Simulation summary

Q: What does DFT (LDA) give for rock-salt ZnO [Fm-3m]?
A: The formation enthalpy is -1.59 eV atom⁻¹.
Experiment gives ZnO (P63mc) a formation enthalpy of -350.46 kJ/mol (single crystal, 298.15 K, calorimetry).

Q: What does PET-OMat-S (machine-learned potential) give for TaNbN₂ [P-6m2]?
A: The C44 is 183.8 GPa.

Q: What does rev-vdW-DF2 give for SnWS₂Se₂ [P2/m] (2 GPa)?
A: The density of states within about 0.2 eV of the Fermi energy is 0.410 states/eV per atom.

Q: What does PW91 give for a sheet of HfZrVSe₆ (remark: doubtful)?
A: The WF is 5.55 eV.

Task: estimate the DFT-PBEsol result for AlGa₃P₄ [P-43m] (biaxially strained by -2.4% in the (001) plane).
Answer: volume 19.6 Å^3/atom

Task: estimate the r2SCAN+D4 result for chalcopyrite magnesium silicon nitride (biaxially strained by -3.6% in the (001) plane).
Answer: E_strain 17.54 meV atom⁻¹ and direction-averaged in-plane stress σip (positive for tension) -7.745 GPa

Task: estimate the DFT-PBE result for EuBaHfTiO₆ [F-43m].
Answer: volume 13.5 Å^3/atom

Task: estimate the DFT-PBEsol result for Cs₅Cl₃Br₂ [Cmmm].
Answer: directional harmonic mean hole mass ⟨1/mh*⟩⁻¹ 1.216 m_0, Hill shear modulus 10.22 GPa and Young's modulus E in the Hill approximation 25.61 GPa

Q: What does optB88-vdW give for IrRhCo₂ [Cm] ([010] axis strained uniaxially by -2%)?
A: The magnetic moment is 0.51 Bohr magnetons per atom.

Q: What does RPBE give for RhPt [R-3m]?
A: The volume is 15.2 Å^3/atom.

Q: What does DFT-PBE give for AlGaNSb [Pc] ([001] axis strained uniaxially by +1.5%)?
A: The lattice constant a is 6.559 Å, the unit-cell edge length b is 7.879 Å, the c-axis lattice parameter is 5.837 Å, the crystal density is 5.120 g cm⁻³, the nearest-neighbor distance averaged over all atoms is 2.121 Å and the shortest N nearest-neighbour distance is 1.903 Å.

Q: What does CHGNet 0.3.0 (machine-learned potential) give for aluminium nitride?
A: The bulk modulus is 216 GPa.
Experiment gives it a bulk modulus of 207.9 GPa (hexagonal).

Q: What does PBE+D3(BJ) give for La₂CCl [R-3m] (remark: doubtful: it includes the strain energy of another functional's geometry)?
A: The formation enthalpy is -1.12 eV atom⁻¹.

Task: estimate the HSE06@PBE result for Tl2CdGeTe4 [I-42m].
Answer: calculated smallest direct gap 0.892 eV

Q: What does DFT-PBE give for WMoO₆ [Fm-3m] ([111] axis strained uniaxially by -0.5%)?
A: The lattice constant a is 7.637 Å, the crystal density is 5.604 g cm⁻³, the nearest-neighbor distance averaged over all atoms is 1.907 Å, the shortest Mo nearest-neighbour distance is 1.906 Å, the maximum distance from Mo to its first-shell neighbors is 1.906 Å and the average transverse strain is 0.182 %.

Q: What does PET-OMat-S (machine-learned potential) give for Ta2CoCuSn2 [P3m1]?
A: The C44 is 66.81 GPa, the ν_VRH is 0.327, the aggregate compressional wave velocity VP is 4.127 km/s, the transverse elastic wave velocity in the polycrystal is 2.091 km/s and the Debye temperature from elastic constants is 270.9 K.